Calculated properties

* BIn₉ (space group P1̄): r2SCAN V/N 25.0 Å³ per atom
* Co₃O₈Zn₂ (space group P6₃mc): r²SCAN+U E(lowest collinear) − E(spin spiral) 0.2 meV per magnetic atom
* BaHfO₆W (space group Cmmm): r2SCAN calculated band gap 2.73 eV
* As₄MoNb₄ (space group I4/m), (120) slab: PBEsol vacuum work function 3.99 eV